Calculated properties

4H-SiC (P63mc) with Mn on 6.25% of the Si sites (3.0×10²¹ cm⁻³) (periodic array of neutral dopants, site beside 4 C (quasi-cubic), at the undoped r2SCAN lattice, site symmetry 3m, no spin-orbit coupling) was studied in LAK on r2SCAN geometries (remark: not checked against measurements; another form is close in energy, and other methods may prefer it), where its average energy above EV of the second-lowest minority-spin Mn d-derived level in the CB equals 5.06 eV, its E_bottom of the second-lowest minority-spin Mn d level in the CB measured from the VBM equals 4.17 eV, its E_top of the second-lowest minority-spin Mn-d resonance in the conduction band, relative to the valence-band maximum equals 5.95 eV, its manganese (Mn) d level filling, second-lowest minority-spin level in the conduction band equals 0.0 % and its Mn share of the second-lowest minority-spin Mn d level in the conduction band equals 34 %.